{"formula": "hydroxylated monoclinic HfO2(-111), with 2.3 terminal OH and 2.3 bridging OH per nm²", "case": "band of the skeletal bend at CH bonded to two C and Hf (mixed with the bend of CH bonded to two C and Hf; skeletal bend at Hf bonded to 10 C, Cl and O; the higher in wavenumber of 2 such; 4 modes per cell) at the reacting site after the step O-H* + HfCp2Cl2 → O-Hf(C5H5)2Cl* + HCl, 1.3 nm² cell", "xc": "r²SCAN+rVV10", "remark": "the product may have lower forms", "weight of the assigned motion in the band [%]": 56}
{"formula": "Cl-doped cubic ZnS (F-43m) with 1.56% of the S sites substituted (4.0×10²⁰ cm⁻³)", "case": "periodic neutral impurities, r2SCAN lattice of the undoped host, spin-orbit coupling neglected", "xc": "r²SCAN", "remark": "not checked against measurements", "VBM energy of the doped crystal relative to the pristine VBM, after alignment at the host cores [eV]": -0.023, "valence-band-edge spectral weight after doping [%]": 97, "Cl character at the top of the valence band [%]": 0.2, "shift of the conduction band minimum on doping, referenced to the host atomic cores [eV]": -0.055, "spectral weight retained by the conduction band edge [%]": 99, "chlorine character of the conduction band edge [%]": 1.0}
{"formula": "Ta", "sg": "#229", "case": "Bi replacing Ta at a ⟨100⟩ dislocation of edge character, ⟨100⟩(011) slip system, dislocation line along ⟨011⟩, one defect every 9.3 Å along the dislocation", "xc": "PBEsol", "remark": "the same calculation in r2SCAN missed its lab check", "E_b to the dislocation, positive if attractive [eV]": 0.79}
{"formula": "B_i at the CoSi2(111)/Ru(0001) CSL interface (Si-terminated CoSi2)", "case": "one solute atom per 0.86 nm², with Ru strained 2% and 2% to fit a 7:13 surface-cell match at 5.2° rotation", "xc": "PBEsol", "remark": "not checked against measurements; an idealized interface, with no sites tried inside the Ru; it's nearly two separate defects in one place; it has slipped into the other material's first layer", "segregation energy from its most stable form, which pushes one Co off its site into an interstice, in bulk CoSi2 (negative if bound) (most stable site) [eV]": -1.03}
{"formula": "Ti2N", "sg": "#136", "case": "I hopping between interstitial positions, least favorable direction for diffusion, contained in the (001) plane", "xc": "r²SCAN+rVV10 + harmonic transition-state theory on rescaled r²SCAN geometries and vibrations", "remark": "not checked against measurements; the lowest interstitial has a host atom off its site, which may take a high barrier to reach; in the undisturbed crystal it would dissolve less, bind to vacancies more strongly and perhaps move faster; the small cell strains the interstitial, raising its energy; the small cell strains the saddle, raising its energy; one saddle of the network is mostly a move of host atoms, with an assumed prefactor; most of the impurity would be trapped at vacancies, so a measured diffusivity would be lower; reaching this path from the most stable site may cost more", "common logarithm of the diffusion constant in m² s⁻¹ at 100 °C": -35.8, "common logarithm of the diffusion constant in m² s⁻¹ at 400 °C": -22.8, "common logarithm of the diffusion constant in m² s⁻¹ at 800 °C": -16.8, "diffusion E_a (local Arrhenius slope, 400 °C) [eV]": 2.16, "log10 D_0 (D_0 in m²/s, T = 400 °C)": -6.7}
{"formula": "Mg3CdTe4", "sg": "#215", "case": "Ba(Mg), ordered alloy", "xc": "DD-RSH-CAM", "remark": "this charge state isn't settled", "closest barium–tellurium distance, charge state +1 [Å]": 3.27, "Ba dopant offset from the lattice site at q = +1 [Å]": 0.51, "closest barium–tellurium distance, charge state 0 [Å]": 3.26, "Ba dopant offset from the lattice site at q = 0 [Å]": 0.07}
{"formula": "a-In-Zn-O (cation ratio In:Zn = 1:3)", "case": "In atom (bonded to 5 O; to 6 O without the defect; 2.69 Å from the defect) at an O vacancy holding one H (charge +1; as H on metal; the missing O was bonded to 3 In and 1 Zn; nearest metals In at 2.0 Å, In at 2.3 Å, Zn at 2.6 Å, In at 2.7 Å and In at 3.6 Å)", "xc": "HSE06 on r²SCAN geometries", "remark": "such values missed their lab check, which had only other elements; a learned potential made the glass", "¹¹⁵In quadrupolar coupling constant C_Q [MHz]": 221}
{"formula": "ZrO2(001) (monoclinic, clean surface)", "case": "ordered monolayer of the amine C6H7N (R-NH2 → RNH2*, R = phenyl)", "xc": "r²SCAN+rVV10 on rev-vdW-DF2 geometries", "remark": "not checked against measurements; the surface may rebuild to a lower form; a small difference, which magnifies errors; at one density or more, includes a rearrangement of the surface", "grafting energy per additional molecule between grafting densities of 2.48 and 3.73 nm⁻² (negative = favourable) [eV]": -1.5}
{"formula": "GaAlSb2", "sg": "#115", "case": "Sn(Al), ordered structure, atoms exchanged with the bulk elements", "xc": "HSE06", "remark": "not checked against measurements", "ΔH_f (E_F = E_VBM + E_g/2) [eV]": 0.85, "favored charge state for the Fermi level at the gap center [e]": 1, "E_form at the VBM (q = +1) [eV]": 0.31}
{"formula": "(0001) surface of fluorinated α-Al2O3, 10.2 F atoms/nm²", "case": "reaction Al(CH3CN)* + CH3CN(g) → Al(CH3CN)2* at a top Al atom (originally bonded to 3 F and 3 O), 1.37 nm² cell of a rebuilt version of the surface", "xc": "ωB97M-V//r²SCAN+rVV10", "remark": "not checked against measurements; a state may be metastable; the surface has many rebuilt forms, and lower ones may exist", "ligand uptake energy (negative = exothermic) [eV]": -0.96}
{"formula": "amorphous HfO2 film on amorphous InGaZn4O7", "case": "O atom (bonded to 2 Zn at 1.95 to 1.97 Å and 1 Hf at 2.06 Å; 3.1 Å from the defect's centre; 0.5 Å into the amorphous InGaZn4O7 from the interface) at an O vacancy (charge 0; 2.7 Å into the amorphous InGaZn4O7 from the interface) in a stack", "xc": "r²SCAN ΔSCF on HSE06 geometries", "remark": "atoms' shifts narrowly missed their lab check; one small model of the interface", "O 1s chemical shift relative to the same atom in the absence of the defect [eV]": 0.04}
{"formula": "adsorbate-free Cu (111) facet", "case": "Al atom (bonded to 4 Cl) of intact adsorbed Al2Cl6, adsorbate coverage of 1.14 per nm²", "xc": "r²SCAN ΔSCF on r²SCAN+rVV10 geometries", "remark": "not checked against measurements; partly dissociated, with a bond stretched by over 18%; at best metastable, as a reacted form is lower", "shift in Al 2p3/2 core ionisation energy (binding energy plus adsorbate-free surface work function) relative to aluminum attached to 4 Cl in Al2Cl6 gas [eV]": -2.36, "Al 2p3/2 binding-energy shift excluding final-state relaxation, with the pre-adsorption surface work function added (reference: Al bonded to 4 Cl in gas-phase Al2Cl6) [eV]": -0.48, "final-state (FS) term of the Al 2p3/2 CLS (ref. Al bound to 4 Cl in Al2Cl6 gas, adsorbate-free surface WF added) [eV]": -1.88}